Calculated properties

Calculations on Pt on Si's site next to Se on Si's site in diamond cubic Si [Fd-3m] (charge +1, spin 1/2, about C1 symmetry, nucleus: Si with 1 Pt at 2.32 Å and 3 Si at 2.33 to 2.41 Å, 2.32 Å from the atom with the most spin) with DD-PBE0 on HSE06 geometries (remark: sensitive to the k-mesh; rough, as it's sensitive to the k-mesh; the isotropic part lacks core polarization) yield an isotropic ²⁹Si hyperfine coupling a of -41.8 MHz and an axial ²⁹Si hyperfine coupling b (A∥ = a + 2b) of -9.23 MHz.
Calculations on Ir on the Si site (Ir_Si) in 4H-SiC (4H polytype, charge -1, spin 1, on the hexagonal site of Si, about Cs symmetry, nucleus: Si with 4 C at 1.85 to 1.90 Å, 3.08 Å from the atom with the most spin, mean of 2 alike) with PBEsol on HSE06 geometries (remark: the ground state is unsure; the isotropic part lacks core polarization) yield an isotropic ²⁹Si hyperfine coupling a of -11.4 MHz and an axial ²⁹Si hyperfine coupling b (A∥ = a + 2b) of -0.38 MHz.